Computed values

According to r²SCAN, ClCuI in P1 (P1 configuration, 50% heteroatomic pairs) has a calculated E_g of 0.00 eV.
According to r²SCAN, Mg2Y3Sn in P-3m1 (+2.4% biaxial strain in the (0001) plane) has an electronic DOS in a window of about ±0.2 eV centered on the Fermi energy of 0.620 states/eV per atom, a strain energy of 12.43 meV atom⁻¹ and an average of the two in-plane principal stresses (tension taken as positive) of 3.019 GPa.
According to r²SCAN+D3(BJ), IrS2 in R-3m (remark: doubtful: the average over energy may be far from the value at the Fermi level itself, and can even change the other way) has an electronic DOS in a window of about ±0.2 eV centered on the Fermi energy of 0.862 states/eV per atom.
According to r²SCANh, Bi4GeS7 in Cm has a calculated E_g of 1.41 eV.